We ran HSE06@PBE on InP (sheared by +2.4% between the [110] and [001] axes) and found that its calculated electronic band gap is 0.99 eV. In the lab, unstrained InP (zinc blende, F-43m) shows a band gap of 1.34 eV (300 K). When SnGeSi (Imma) is calculated with GFN1-xTB (tight binding), the average volume per atom is 26.1 Å³ per atom. When Zr$_3$Hf$_2$CN$_4$ (R-3m, #166) (-1% (0001) biaxial strain) is calculated with r2SCAN, the density of states within about 0.2 eV of the Fermi energy is 0.307 states/eV per atom, the E$_{strain}$ is 3.777 meV/atom and the average in-plane stress (tensile positive) is -4.975 GPa. When VNaS$_2$ (C2/m, #12) (+4.5% (001) biaxial strain) is calculated with PBEsol, the net magnetic moment μ is 0.00 μ_B/atom. When BaCaAsI (Pmm2) is calculated with r2SCAN, the electron effective mass m* is 0.36 m₀. We ran r2SCAN on InBNSb (P3m1, #156) and found that its lowest optical-branch frequency at the BZ center (negative for an imaginary mode) is 67.65 cm⁻¹. When SnSiO4 (F-43m) is calculated with SevenNet-0 (machine-learned potential) (remark: without LO-TO splitting), the maximum zone-center phonon frequency (no LO-TO splitting) is 1045 cm⁻¹. When In$_2$Ni$_3$Pd (P-6m2, #187) is calculated with PET-OMat-S (machine-learned potential), the C$_{44}$ is 33.10 GPa. When SnHfO$_4$ (R-3m, #166) is calculated with MACE-MPA-0 (machine-learned potential), the average volume per atom is 11.0 Å³ per atom. When WNbTa$_2$O$_8$ (C2/m, #12) is calculated with PBE, the average volume per atom is 11.8 Å³ per atom. When CoHfBe$_2$ (Fm-3m, #225) is calculated with MACE-MPA-0 (machine-learned potential), the E$_{form}$ is -0.12 eV/atom. When ordered Ba$_{0.5}$Sr$_{0.5}$Ga$_4$ (C2/m, #12) is calculated with RPBE, the average volume per atom is 23.8 Å³ per atom.